Computed values

compound & space group & case & method & lowest optical-branch frequency at the BZ center (negative for an imaginary mode) [cm⁻¹] \\
\hline
AlGa$_2$NAs$_2$ & Imm2, orthorhombic & +0.75% [100] uniaxial strain & PBEsol & 63.92 \\